{"compound": "MoPd2", "space_group": "I4/mmm", "method": "r2SCAN meta-GGA", "near-Fermi-level density of states (DOS, window half-width ≈ 0.4 eV) [states/eV per atom]": 0.716}
{"compound": "ZrPtIn", "space_group": "F-43m", "system": "neutral Pt vacancy, 24-atom cell", "method": "HSE06 hybrid DFT", "near-Fermi-level density of states (DOS, window half-width ≈ 0.4 eV) [states/eV per atom]": 0.857}
{"compound": "Ag2SbSeTe2", "space_group": "Cmc2_1", "system": "(110) slab, 12.4 Å slab", "method": "r2SCAN+rVV10", "remark": "doubtful: it includes the strain energy of another functional's geometry", "γ_surf [J m-2]": 0.33}
{"compound": "Cd2GaNaO4", "space_group": "I-42m", "system": "neutral vacant O site, 40-atom cell, chemical potentials of the pure elements", "method": "HSE06 hybrid DFT", "remark": "doubtful: it includes the strain energy of another functional's geometry", "E_f [eV]": 3.40}
{"compound": "C4NbTa2V", "space_group": "I-4m2", "method": "r2SCAN meta-GGA", "near-Fermi-level density of states (DOS, window half-width ≈ 0.4 eV) [states/eV per atom]": 0.439}
{"compound": "IrNiY2", "space_group": "P4/mmm", "system": "Co replacing Ni, substitution level 1/8", "method": "GGA-PBEsol", "near-Fermi-level density of states (DOS, window half-width ≈ 0.4 eV) [states/eV per atom]": 0.546}
{"compound": "Sb2Se2Te", "space_group": "R3m", "system": "I substituting for Te, 1 in 7", "method": "optB88-vdW", "remark": "doubtful: it includes the strain energy of another functional's geometry", "ΔE_sub [eV]": -0.14}
{"compound": "HgSbTeI", "space_group": "Cm", "method": "HSE06 hybrid DFT", "theoretical widest DOS gap near the Fermi level EF [eV]": 1.271, "theoretical gap between the highest occupied and lowest unoccupied levels [eV]": 1.271}
{"compound": "CaSi2SrZn2", "space_group": "P-3m1", "method": "PET-OMat-S (machine-learned potential)", "bulk modulus [GPa]": 51}
{"compound": "Mg3IrCu2", "space_group": "P-3m1", "system": "(10-10) surface, 3.8 Å film", "method": "TM", "electron work function [eV]": 3.13}
{"compound": "Ti6CoCu", "space_group": "I4/mmm", "system": "(100) surface, 8.4 Å film", "method": "PET-OMat-S (machine-learned potential)", "γ_surf [J m-2]": 1.57}
{"compound": "C8Mg3Sr", "space_group": "Cm", "method": "r2SCAN meta-GGA", "remark": "doubtful: the cell and its end members may not have kept one structure", "mixing enthalpy with respect to C2/m MgC2 and C2/m SrC2 [meV per atom]": 69.01}
{"compound": "AlCu7Pd2Sn2", "space_group": "Imm2", "method": "HSE06 hybrid DFT", "remark": "doubtful: it includes the strain energy of another functional's geometry", "heat of formation [eV/atom]": -0.26}
{"compound": "AlGaSb2", "space_group": "Pca2_1", "system": "(100) slab, 15.0 Å slab", "method": "r2SCAN meta-GGA", "avg. NN distance rNN [Å]": 2.620, "film thickness (nucleus to nucleus) [Å]": 13.47, "smallest interatomic separation [Å]": 2.574}
{"compound": "GeHf2O8Sn", "space_group": "Pmmm", "system": "neutral vacant O site (site 1 of 6), 24-atom cell, chemical potentials of the pure elements", "method": "GGA-PBEsol", "E_f [eV]": 4.10}
{"compound": "Pt3W", "space_group": "P6_3/mmc", "system": "(10-10) slab, 9.5 Å slab", "method": "r2SCAN meta-GGA", "electron work function [eV]": 5.37}